First-principles data

polar orthorhombic (Pca21) Hf0.5Zr0.5O2 with La on 12.5% of the cation sites, Ti on 6.25% of the cation sites and compensating vacancies on 3.12% of the O sites, stress-free, one quasi-random Hf13Zr13La4Ti2O62 cell, uniform polarization reversal with the polar and spacer layers swapping roles by r²SCAN+rVV10 (remark: includes an atom's hop to another site) → volume per cation site (TS) 34.56 Å3, theoretical electronic band gap (at the transition state) 3.15 eV
the aqueous conversion of [TiOCl3(H2O)2]⁻ (octahedral, singlet) to [TiOCl3(H2O)]⁻ (square pyramidal, singlet), balanced by liquid water by ωB97M-V/SMD//B3LYP-D4 with 12 explicit outer waters and a learned potential's vibrations (remark: not checked against measurements; unsure by about 10 kJ/mol) → ΔG° at 25 °C 13.0 kJ/mol
gas-phase dissociation S(OH)(OiPr)⁻ (rearranged) → S(OH)⁻ + OiPr by ωB97M-V//ωB97X-D3(BJ) (remark: not checked against measurements) → dissociation energy at 0 K 2.41 eV
asymmetric 33.6° grain boundary (-2 -13 5)/(-3 -3 2) (Σ33) in fcc Au by PBEsol + Landauer transport (remark: the same calculation in r2SCAN missed its lab check; a form of nearly equal energy has another resistance) → RA product 0.318 fΩ m², 1 − T̄ for electrons incident from the (-2 -13 5) grain (T̄ = mean transmission probability) 23.4 %, 1 − T̄ for electrons incident from the (-3 -3 2) grain (T̄ = mean transmission probability) 19.9 %, G/A (Landauer) 0.6794 ×10¹⁵ S/m²
W(NtBu)2(NMe2)2 adsorbed on amorphous SiO2 with 4.1 Si-CH3 per nm², coverage 0.34 per nm², intact by HSE06-D3//r²SCAN+rVV10 (remark: not checked against measurements; one small patch, and a learned potential made the glass) → binding energy to the surface (negative if bound) -1.06 eV
clean Ru(0001) surface, reaction MoO2Cl2 → MoO2Cl2* (between the inhibitors) at a full inhibitor layer of (dimethylamino)trimethylsilane (bound by SiMe3(NMe2) → SiC5H14N* + ½ H2; 1.9 per nm²), 1.57 nm² surface unit cell by rev-vdW-DF2//r²SCAN+rVV10 (remark: not checked against measurements; a lower path may exist; the inhibitors move aside, over an unknown barrier; the top may be a constrained point on the way into the layer) → ETS − E(separated reactants) -0.40 eV, reaction barrier from the adsorbed state 0.34 eV
sphalerite-structure GaN:(Zn,Ta) with 4.17 at.% Zn and 2.08 at.% Ta relative to all cations, cell and ions relaxed to zero stress, single Ga45Zn2TaN48 SQS cell by HSE06 on r²SCAN+rVV10 geometries (remark: this method missed its lab check) → theoretical electronic band gap (counting any defect levels) 2.43 eV
a-Ta2O5 with an OH site density of 4.7 sites/nm², bis(ethylcyclopentadienyl)ruthenium adsorbed on a full inhibitor layer of acetylacetone (enol) (bound by Hacac + OH* → C5H7O2* + H2O; 3.1 per nm²), 1.27 nm² periodic slab, gas held at 10 Pa by transition-state theory on optB88-vdW//r²SCAN+rVV10 (remark: not checked against measurements; crowded by its periodic images; one patch of a glass that a learned potential made; the slab has a lower form; with estimated vibrations) → common logarithm of the fraction of sites occupied by the intact molecule at equilibrium at 250 °C, disregarding reactions -3.8
charge-compensated Gd/Ce co-doped polar orthorhombic HfO2 (Pca2_1) with Gd on 12.5% and Ce on 6.25% of cation sites and vacancies on 3.12% of O sites, cell and ions relaxed to zero stress, single Hf26Gd4Ce2O62 SQS cell by r²SCAN+rVV10 (remark: the polar phase is strongly distorted) → effective coordination number of Gd 6.8, mean bond length at Gd sites 2.324 Å, effective coordination number of Hf 6.6, mean bond length at Hf sites 2.129 Å, effective coordination number of Ce 7.6, mean bond length at Ce sites 2.318 Å
pair of neutral Cr and Sr atoms in vacuum, zero of energy at infinitely separated atoms, lowest electronic state obtained by scalar-relativistic PBE0 (remark: not checked against measurements) → interatomic potential at 1.2 Å 49.44 eV, interatomic potential at 1.3 Å 32.33 eV, interatomic potential at 1.4 Å 21.34 eV, interatomic potential at 1.5 Å 14.29 eV, interatomic potential at 1.6 Å 9.831 eV, interatomic potential at 1.8 Å 5.026 eV
single Cl atom inserted into amorphous Ru50Ta50, avg. over cells, w/o ZPE by RPBE on rescaled r²SCAN geometries (remark: not checked against measurements; a site's energy may be too low, if the glass itself settled; an unconverged hop may be higher; for H in metallic glasses such barriers are mostly above the measured ones; a learned potential made the glass) → Ea,diff 2.04 eV
gaseous Ni(MeCp), name: (methylcyclopentadienyl)nickel by r²SCAN-D4//ωB97X-D3(BJ) (remark: not checked against measurements) → vertical electron affinity 0.90 eV
Al3Zr (Pm-3m, No. 221), native aluminum interstitial by GGA-PBEsol (remark: the same calculation in r2SCAN missed its lab check on diffusion in compounds) → Em 0.09 eV, activation enthalpy of diffusion, ΔHf + ΔHm, at stoichiometry and 300 °C 3.58 eV
amorphous InGaZnO_x (In/Ga/Zn molar ratio 10/1/1), O atom (neighbours Ga at 1.86 Å (which has 4 O), In at 2.05 Å (5 O), In at 2.28 Å (6 O), In at 2.57 Å (6 O); 2.08 Å from the defect) at an O vacancy (charge +2; the missing O was bonded to 2 In and 1 Ga; nearest metals In at 2.0 Å, In at 2.2 Å, Ga at 2.3 Å, In at 3.6 Å and Zn at 3.8 Å) by LAK with a full core hole on r²SCAN geometries (remark: such values missed their lab check; a learned potential made the glass; includes a lasting rearrangement of the glass) → O K-edge XANES onset shift (same atom, with defect minus without) -0.77 eV, O K-edge NEXAFS centroid shift referenced to the same atom without the defect 0.05 eV
transfer of one H atom from adsorbed Cp to the Al-terminated Al3Ta(110) surface to leave adsorbed cyclo[CCHCHCHCH] by harmonic transition-state theory on rev-vdW-DF2 (remark: this method missed its lab check on barriers) → lg(k_fwd/s⁻¹) at 200 °C -2.2, lg(k_fwd/s⁻¹) at 300 °C 0.4, lg(k_fwd/s⁻¹) at 400 °C 2.2, log10 of the reverse rate constant in s⁻¹ at 300 °C, per site at unit coverages 7.4
AlPt (P213, No. 198), freestanding 0.73-nm-thick (100)-oriented thin film, 6 atomic layers thick, both Al/Pt surface layers 0.92 Å above the subsurface Al/Pt layer as cut by r²SCAN → relaxed interlayer spacing d_1,2 (layers numbered from the top) 0.704 Å, relaxed interlayer spacing d_2,3 (layers numbered from the top) 1.655 Å, relaxed interlayer spacing d_3,4 (layers numbered from the top) 0.793 Å